Compound  System  Theory  Remark  Result
OH-terminated amorphous HfO$_{2}$ (6.7 OH nm⁻²)  reaction O-H* + Hf(NMe2)4 → O-Hf(NMe2)3* + HNMe2 (Hf(NMe2)4 = tetrakis(dimethylamido)hafnium) at a full inhibitor layer of trimethoxy(propyl)silane (bound by Si(nPr)(OMe)3 + H* → SiC5H13O2* + CH4O; 2.5 per nm²), less one molecule per cell,, in-plane cell area 1.19 nm²  r²SCAN+rVV10  one patch of a glass that a learned potential made  Bader charge on the reacting H atom in the transition state 0.63 e; Bader charge on the reacting Hf atom in the transition state 2.48 e; Bader charge on the reacting N atom in the transition state -1.24 e
SiH3SiHSiH3 adsorbed on Si-terminated PtSi(011) (axes b < a < c)  -  rev-vdW-DF2  -  shortest adsorbate-surface Si-Si bond length 2.35 Å; maximum Si-H bond length within the adsorbate 1.50 Å; Si–Si bond length in the adsorbate 2.35 Å
cation-codoped polar orthorhombic HfO$_{2}$ containing Gd (3.12% of cation sites) and Ta (3.12% of cation sites)  σ = 0, single SQS configuration, Hf$_{30}$GdTaO$_{64}$  r²SCAN+rVV10  not checked against measurements; 4f levels left out  calculated energy band gap (counting any defect levels) 4.21 eV
cleavage of adsorbed N$_{2}$H$_{4}$ into 2 surface-bound NH$_{2}$ fragments on the (111) surface of rhodium already carrying 1.9 acetylacetonate groups per square nanometer  1.57 nm² cell, acac: acetylacetonate  rev-vdW-DF2  this method missed its lab check on clean surfaces' barriers; the clean surface's cell may differ in width  transition-state energy relative to that on the clean surface, both referenced to the gas phase -0.16 eV
Mo segregant at the N-terminated Ru(0001)/TiN(111) coincidence interface  one impurity atom per 1.01 nm², near-coincidence match of 16:13 surface cells, in-plane rotation 13.9°, misfit accommodated by straining TiN 0.3% and 0.3%  r²SCAN  this method missed its lab check; an idealized interface, with no sites tried inside the TiN  change in ideal work of separation per segregant atom, Rice-Wang thermodynamic model, segregant on the TiN fracture surface (negative if embrittling) 0.54 eV; ΔW$_{sep}$ (solute on the TiN fracture surface) 0.09 J/m²
the aqueous cleavage of the Si-O bond of Si(OH)2F-OSi(OH)3 (a cluster model of SiO2) by HF with H3PO4  3 further explicit waters, etchant at 1 mol/L, its parts already together, associative path  ωB97M-V/C-PCM//B3LYP-D4  this method missed its lab check  Δ‡G at 25 °C (greatest increase from the reactants or any preceding local minimum) 55.1 kJ/mol; per-bond log10 TST rate (rate in s⁻¹) for 1 M preassociated etchant at T = 25 °C 3.1
wurtzite AlN alloyed with Zn and W at 6.25% and 2.08% of the cation sites, respectively  fully relaxed, single Al$_{44}$Zn$_{3}$WN$_{48}$ SQS, single domain  LDA  the same calculation in r2SCAN+rVV10 missed its lab check  33 component of the piezoelectric strain tensor d 7.0 pm/V; 31 component of the piezoelectric strain tensor d -2.8 pm/V; 15 component of the piezoelectric strain tensor d -3.2 pm/V; d33,f piezo coefficient of a clamped thin film (c-axis direction) 5.11 pm/V
pseudomorphic Hf/TaC(100) with a clean substrate surface  -  rev-vdW-DF2  the same calculation in r2SCAN+rVV10 missed its lab check on wetting  ΔE per atom for adding monolayer 1 from unstrained bulk metal (< 0 for wetting) -0.11 eV; film growth energy per atom for monolayer 2, referenced to the relaxed bulk metal -0.16 eV; film growth energy per atom for monolayer 3, referenced to the relaxed bulk metal 0.05 eV; difference in surface energy between the 1 ML-covered and clean substrate, film atoms referenced to the bulk metal -0.18 J/m²; binding energy per atom of the first monolayer relative to free atoms (positive = bound) 6.59 eV